[r2SCAN] FeY₃Ge₃ (C2/m, #12): density of states at the Fermi level = 0.42 per eV per atom
[r2SCAN] FeMo₂W (Cmm2, #35): Bader partial charge averaged over W sites = -0.06 e, Bader partial charge averaged over Mo sites = 0.05 e, Bader partial charge averaged over Fe sites = -0.04 e
[HSE06] Er5Mo2O12 (C2) (remark: 4f levels left out): computed electronic band gap = 1.49 eV
[r2SCAN+U shifted to the HSE06 gap] UCaRbBr₆ (P3̄1c, #163): direct absorption onset at α = 1 μm⁻¹ = 3.31 eV, computed E_onset − E_g = 0.01 eV, direct absorption onset at α = 10 μm⁻¹ = 3.61 eV, absorption coefficient at 589 nm from direct transitions = 0.00 per μm, ideal solar cell efficiency η (thickness L = 0.5 μm, direct absorption) = 1.9 %
[r2SCAN] WTi (P2₁/m, #11): optical dielectric constant (real part, 633 nm) = -0.15, Im(ε) at 633 nm = 18
[HSE06] ZnMgCuF₆ (P4₂nm, #102): computed direct gap E_g^dir = 4.48 eV
[r2SCAN] Ga₂Co₂La₂C (C2/m, #12) (remark: With all its spins parallel, the crystal lies 25 meV per spin above this order in r2SCAN, which is far less than in the model. So its spins don't follow the model, and none of these values can be relied on): Weiss constant θ = -202 K
[r2SCAN+U] CuMgCoO4 (Imma): hole effective mass along the b axis = 0.79 m0, hole effective mass along the c axis = 33 m0
[r2SCAN] MoPaScO₆ (P3̄1c, #163): formation energy = -3.09 eV/atom
[r2SCAN] BiPt₅Co (P4/mmm, #123): principal component of the electric field gradient at the cobalt site = -3.32 ×10²¹ V/m², η_Q(Co) = 0.00, magnitude of the Co quadrupole coupling constant = 33.7 MHz, highest-frequency Co NQR line = 7.21 MHz, principal component of the electric field gradient at the bismuth site = -14.7 ×10²¹ V/m², η_Q(Bi) = 0.00
[r2SCAN] Hf2IrCu (Fm-3m): Bader partial charge averaged over Hf sites = 1.62 e, Bader partial charge averaged over Ir sites = -2.49 e, Bader partial charge averaged over Cu sites = -0.76 e
[r2SCAN+rVV10] Fr2CuAsCl6 (Fm-3m): occupied Cl 3p band center relative to the valence band maximum = -3.47 eV